First-principles data

r²SCAN run on ZrTi5 [C2/c] finished: net magnetic moment μ = 0.07 Bohr magnetons per atom
r²SCAN run on Sr2MgMoN4 [Pmmn] finished: ΔEf = -1.04 eV/atom